Within r2SCAN, a random mixed crystal of Ca$_{0.7}$Ba$_{1.3}$CuO$_3$ (space group Immm, No. 71) is found to have an E$_{mix}$ of 54.1 meV atom⁻¹, a mixing enthalpy interaction parameter of 0.713 eV per shared site, a spin magnetisation per atom of 0.00 μ_B/atom, a calculated density of 5.68 g cm⁻³ and a volume in excess of the Vegard's law prediction of 1.2 %. The Hg$_{Cd}$ defect in Cd$_2$HgSeS$_2$ (space group Cmc2$_1$, No. 36) (growth conditions most conducive to defect formation) was studied in r²SCAN+rVV10 with HSE06 band edges, where its formation energy at the VBM for charge state +2 equals 0.53 eV and its formation energy at the VBM for charge state 0 equals 0.05 eV. Within HSE06, the (105) face of InAuSe$_2$ (space group I$\bar{4}$2m, No. 121) (outermost layer Se, subsurface Au and In, from the bulk band edges) is found to have an electron affinity of 3.9 eV. Within r²SCAN+rVV10 with HSE06 band edges, Ta on Mo's site in MoS2 (space group P63/mmc) (remark: further charges may be stable; The perfect crystal gains by a distortion that a defect or a carrier set off in another calculation, so it is probably unstable at 0 K, and these numbers are for the undistorted form) is found to have a charge-state transition level (-1/0) referenced to the VBM of 0.46 eV and a charge-state transition level (-1/0) under the CBM of 1.29 eV. The (001) face of γ′-AlCu$_3$ (outermost layer 2 Cu, subsurface CuAl) was studied in r2SCAN, where its surface formation energy equals 1.4 J/m2. The H$_{i}$ defect in xenotime YPO$_4$ was studied in HSE06, where its charge-state transition level (-1/+1) referenced to the VBM equals 4.86 eV and its charge-state transition level (-1/+1) under the CBM equals 2.97 eV. The (001) face of NiZr$_4$N$_2$ (space group Cmcm, No. 63) (outermost layer ZrNi, subsurface Zr) was studied in r2SCAN, where its work function Φ equals 3.9 eV. The F$_{O}$ defect in MoAl$_2$O$_6$ (space group P4$_2$/mnm, No. 136) (Wyckoff position 4f (0.3, 0.3, 0)) was studied in r²SCAN with HSE06 band edges (remark: further charges may be stable; Its formation energy is below zero at every Fermi level, so either the crystal takes up this defect in bulk, or a competing phase that would limit it isn't listed), where its emission FWHM at 300 K for hole capture in charge state 0 equals 0.63 eV. Within r2SCAN, the (01$\bar{1}$2) face of Al$_2$Cr$_5$C$_3$ (space group R$\bar{3}$m, No. 166) (outermost layer Al, subsurface Cr, Cr, C and CrC) is found to have a local magnetic moment of the topmost Cr atoms of 1.99 μB. Within r²SCAN on a learned potential's paths, Ge$_{i}$ migration in ZrGe$_2$ (space group Cmcm, No. 63) (path: the easiest that leads in all three directions) is found to have an activation energy for migration in all three dimensions of 1.26 eV. Within r2SCAN, the (101) face of LiBrO$_4$·H$_2$O (space group C2/c, No. 15) (outermost layer a half-occupied layer of O, subsurface a half-occupied layer of O and H, from the bulk band edges) is found to have an ionization potential (IP) of 8.6 eV. Within r2SCAN, the (001) face of PdMg$_{11}$Y (space group C2/m, No. 12) (outermost layer 2 Mg, subsurface 2 Mg and MgPd and, on the other side, outermost layer YMg$_2$, subsurface 2 Mg) is found to have a surface energy γ̄ (mean of top and bottom surfaces) of 0.96 J/m2 and a mean direction-averaged surface stress (tensile positive) of 0.5 N/m. Within r²SCAN+rVV10, the (10$\bar{1}$1) face of AlCdSbSe (space group R3m, No. 160) (outermost layer Cd, subsurface Sb and, on the other side, outermost layer Se, subsurface Al) is found to have a surface energy γ̄ (mean of top and bottom surfaces) of 0.77 J/m2 and a mean direction-averaged surface stress (tensile positive) of 0.1 N/m. Within r2SCAN, the (110) face of InCu$_2$La$_2$ (space group P4/mbm, No. 127) (outermost layer a half-occupied layer of In, subsurface La) is found to have a surface relaxation Δz of the outer In atoms (relative to the slab center, outward positive) of -0.33 Å. The H$_{i}$-N$_{O}$ associate in argutite (GeO$_2$) was studied in PBE0 (remark: N_O–H_i(+6) can rearrange into a lower defect; N_O–H_i(+6) may not be converged; the host may rearrange around N_O–H_i(+6)), where its metastable charge-state transition level (+5/+6) referenced to the VBM equals 0.52 eV. The (0001) face of rhombohedral Ni$_3$C (outermost layer C, subsurface 3 Ni) was studied in r2SCAN, where its work function Φ equals 5.9 eV. Pd(SO$_4$)$_2$·2H$_2$O (space group P2$_1$/c, No. 14) was studied in r²SCAN+rVV10, where its energy cost of exfoliation per unit area (ΔE$_{exf}$) equals 29.3 meV/Å^2, its per-atom exfoliation energy equals 44 meV atom⁻¹, its exfoliation energy E$_{exf}$ with the layer frozen at its bulk geometry equals 44.1 meV/Å^2 and its monolayer ionization potential equals 8.55 eV. The O$_{As}$ defect in Zn$_2$Ge$_2$As$_3$P (space group C2, No. 5) (on the 2a site, fractional coordinates 0, 0.74, 0) was studied in r²SCAN with HSE06 band edges (remark: further charges may be stable), where its charge-state transition level (-1/+1) referenced to the VBM equals 0.57 eV and its charge-state transition level (-1/+1) under the CBM equals 0.78 eV. Within r²SCAN with HSE06 band edges, alpha-TaBiO$_4$ is found to have a p-type Fermi-level pinning energy relative to the valence band maximum of 1.31 eV and a depth of the n-type pinning level below E$_C$ of 0.99 eV. The V$_{Ga}$-In$_{Ga}$ associate in GaN was studied in r2SCAN (remark: In_Ga–v_Ga can rearrange into a lower defect), where its charge-state transition level (-1/0) referenced to the VBM equals 0.90 eV, its charge-state transition level (-2/-1) referenced to the VBM equals 1.38 eV and its charge-state transition level (-3/-2) referenced to the VBM equals 1.77 eV. Within r²SCAN with HSE06 band edges, the Ge$_{Cd}$ defect in CdGeN$_2$ (space group I$\bar{4}$2d, No. 122) (chemical potential limit: equilibrium with host decomposition phases) (remark: further charges may be stable) is found to have a formation energy at the VBM for charge state +2 of -2.33 eV, a formation energy at the VBM for charge state +1 of -0.38 eV and a formation energy at the VBM for charge state 0 of 1.63 eV. MnCd$_2$I$_6$ (space group P$\bar{3}$1m, No. 162) was studied in r²SCAN+U+rVV10, where its calculated monolayer band gap equals 2.75 eV, its calculated lowest single-layer direct bandgap equals 2.86 eV and its calculated monolayer bandgap with SOC equals 2.53 eV. The (0001) face of Y$_3$P$_2$Se (space group P$\bar{3}$m1, No. 164) (outermost layer a half-occupied layer of Se, subsurface Y) was studied in r2SCAN, where its mean tensile surface stress (τ$_{11}$ + τ$_{22}$)/2 equals -0.2 N/m. Within r²SCAN+rVV10, the (011) face of AuCsTe (space group Pmma, No. 51) (outermost layer Te, subsurface Cs) is found to have a surface relaxation Δz of the outer Te atoms (relative to the slab center, outward positive) of -0.08 Å.